PBEsol ΔSCF on r²SCAN+rVV10 geometries run on clean α-Al2O3(0001) surface, surface Al atom (bonded to 3 O, and to Ru of the adsorbate; 0.5 Å above the adsorbate-free surface's top heavy atom) beside intact adsorbed RuCp2, coverage 0.73 × 10¹⁴ cm⁻² (remark: its lab check passed, but had no case like this; its calibration, in a metal, may not carry over) finished: Al 2p3/2 XPS binding energy referred to the vacuum level of the surface before adsorption and calibrated to a single measured peak = 78.15 eV